Computed values

compound, symmetry, method, remark, magnetic moment per atom [μB per atom], lab value
RbAg2Au3, P6/mmm, DFT-r2SCAN, -, 0.00, -
LuGa3, P63/mmc, DFT-r2SCAN, -, 0.00, -
GaGeSiP, Pmn21, r2SCAN+rVV10, -, 0.00, -
intermetallic Pd2PtAl6, Immm, DFT-r2SCAN, -, 0.00, -
bismuth arsenide Bi13As2, C2/m, r2SCAN+rVV10, -, 0.00, -
scandium niobium nitride ScNbN2, P63/mmc, DFT-r2SCAN, -, 0.00, -
calcium tin telluride CaSnTe2, C2/c, r2SCAN+rVV10, -, 0.00, -
Rb2V2WTeO12, C2, r2SCAN+U, -, 0.00, -
intermetallic La4Al3, P6/mmm, DFT-PBEsol, -, 0.00, -
barium cadmium sulfide BaCdS2, R-3m, HSE06+D3, -, 0.00, -
tetragonal Nb5Ge3, -, DFT-r2SCAN, -, 0.00, -
hafnium gallium oxide Hf6Ga2O, Fm-3m, DFT-r2SCAN, -, 0.00, -
intermetallic IrBe4Al, F-43m, r2SCAN+rVV10, -, 0.00, -
lithium lutetium fluoride, P4/nbm, DFT-r2SCAN, -, 0.00, -
copper selenide Cu3Se4, R-3m, optB86b-vdW, -, 0.00, -
rock-salt SrTe, Fm-3m, DFT-r2SCAN, -, 0.00, -
C7H10BN3, Cc, r2SCAN+D4, -, 0.00, -
lithium iron phosphide LiFeP, P4/nmm, DFT-PBEsol, -, 0.00, -
CsBa7Ta4Nb4O24, P4mm, DFT-r2SCAN, -, 0.00, -
scandium niobium nitride ScNb2N2, P-3m1, r2SCAN+D4, -, 0.00, -
HgGeF6, P-1, DFT-r2SCAN, -, 0.00, -
Hf2AsTe2, R-3m, r2SCAN+rVV10, -, 0.00, -
InAl3As4, I-42m, DFT-HSE06, -, 0.00, -
dicalcium cuprate, Immm, r2SCAN+U, -, 0.00, -
TlAgZn2As2Se4S2, I222, DFT-r2SCAN, -, 0.00, -
samarium bismuth oxide SmBiO3, R-3, DFT-HSE06, 4f moments left out, 0.00, -
TiO(SeO3), Pc, r2SCAN+rVV10, -, 0.00, -
rutile chromium dioxide, P42/mnm, r2SCAN+U, -, 0.67, saturation moment per atom = 0.69 μB (low-temperature saturation value)
chromium trioxide, Pnma, r2SCAN+rVV10, -, 0.00, -
Ag2ZnGeTe4, I-4, DFT-r2SCAN, -, 0.00, -
TlSrMg3V3O12, Imma, DFT-r2SCAN, -, 0.00, -
B6As2P, Fddd, r2SCAN+rVV10, -, 0.00, -